1. Ta$_{2}$Pd in Fmmm, (100) slab, film 12.7 angstroms in thickness: HSE12 computed band gap E$_{g}$ 0.00 eV
2. BaSe$_{2}$S in P-42$_{1}$m, (100) slab, film 14.1 angstroms in thickness: HSE03 computed band gap E$_{g}$ 1.72 eV
3. Mn$_{3}$Ni in P6$_{3}$/mmc, (0001) slab, film 5.9 angstroms in thickness: DFT (LDA) (remark: doubtful) computed band gap E$_{g}$ 0.00 eV
4. MgY$_{2}$Au in P4/mmm, (110) slab, film 7.8 angstroms in thickness: hybrid DFT (HSE06) computed band gap E$_{g}$ 0.00 eV
5. Cs$_{2}$SiF$_{2}$Br$_{2}$Cl$_{2}$ in Fmmm: MVS computed band gap E$_{g}$ 5.02 eV
6. SrMgZnGa$_{2}$ in I-4m2, (100) slab, film 6.5 angstroms in thickness: hybrid DFT (HSE06) computed band gap E$_{g}$ 0.00 eV
7. MgZrSe$_{2}$ in P6$_{3}$/mmc: HISS computed band gap E$_{g}$ 0.76 eV
8. ordered Sc$_{0.4}$In$_{0.4}$Ga$_{0.2}$N in C2/m, (100) slab, film 13.8 angstroms in thickness: r²SCAN+rVV10 computed band gap E$_{g}$ 0.00 eV